Simulation summary

| formula | symmetry | functional | remark | bulk over shear modulus | longitudinal sound speed [km/s] | transverse sound speed [km/s] | mean sound speed [km/s] | Debye temperature [K] | minimum lattice thermal conductivity [W/(m K)] |
|---|---|---|---|---|---|---|---|---|---|
| orthorhombic SrSc$_{2}$Te$_{4}$ | No. 63 | r²SCAN+rVV10 | - | 2.00 | 3.93 | 2.15 | 2.40 | 228 | 0.47 |
| SrCaB5O9Cl·H2O | P1 | DFT-r2SCAN | - | 1.67 | 7.13 | 4.12 | 4.57 | 623 | 1.8 |
| orthorhombic Fe$_{3}$Pd$_{3}$Pt$_{2}$ | No. 47 | DFT-r2SCAN | metallic, and in good metals electrons carry most of the heat | 2.62 | 4.85 | 2.44 | 2.73 | 337 | 0.92 |
| Sc6Ru5Ga | Immm | DFT-r2SCAN | metallic, and in good metals electrons carry most of the heat | 2.16 | 5.68 | 3.04 | 3.39 | 396 | 1.0 |
| cubic Hf$_{4}$Ru$_{7}$Ge$_{6}$ | No. 229 | DFT-r2SCAN | metallic, and in good metals electrons carry most of the heat | 1.75 | 5.65 | 3.21 | 3.57 | 425 | 1.1 |
| tetragonal Ca$_{5}$Zn$_{4}$Ga | No. 123 | DFT-r2SCAN | metallic, and in good metals electrons carry most of the heat | 1.53 | 4.41 | 2.61 | 2.89 | 297 | 0.64 |
| SrCuInSe3 | P21/m | r²SCAN+rVV10 | - | 1.88 | 3.91 | 2.18 | 2.43 | 250 | 0.55 |
| tetragonal La$_{2}$MgCu$_{3}$Ge$_{4}$ | No. 115 | DFT-r2SCAN | metallic, and in good metals electrons carry most of the heat | 1.85 | 4.73 | 2.66 | 2.95 | 329 | 0.78 |
| rhombohedral Bi$_{6}$SnSe$_{10}$ | No. 166 | r²SCAN+rVV10 | - | 1.65 | 2.95 | 1.71 | 1.89 | 184 | 0.38 |
| monoclinic MnCrS$_{4}$ | No. 12 | r²SCAN+rVV10 | metallic, and in good metals electrons carry most of the heat | 1.89 | 4.79 | 2.67 | 2.97 | 341 | 0.84 |
| trigonal BaSrZn$_{2}$O$_{2}$Se$_{2}$ | No. 156 | DFT-r2SCAN | - | 2.12 | 4.29 | 2.31 | 2.57 | 274 | 0.63 |
| rhombohedral Yb$_{2}$(C$_{3}$H$_{2}$O$_{6}$)$_{3}$·6H$_{2}$O | No. 155 | r²SCAN+rVV10 | - | 2.19 | 5.07 | 2.70 | 3.02 | 418 | 1.3 |
| orthorhombic Ba$_{2}$MnO$_{4}$ | No. 62 | r²SCAN+U | - | 2.93 | 4.29 | 2.08 | 2.34 | 272 | 0.72 |
| monoclinic Sr$_{3}$Au$_{8}$In$_{3}$ | No. 12 | DFT-r2SCAN | metallic, and in good metals electrons carry most of the heat | 3.47 | 2.96 | 1.35 | 1.52 | 158 | 0.38 |
| monoclinic AgOF$_{2}$ | No. 5 | r²SCAN+rVV10 | - | 2.02 | 2.61 | 1.43 | 1.59 | 186 | 0.47 |
| La2YZrAs4 | P2/m | r²SCAN+rVV10 | metallic, and in good metals electrons carry most of the heat | 1.60 | 5.09 | 2.97 | 3.29 | 334 | 0.71 |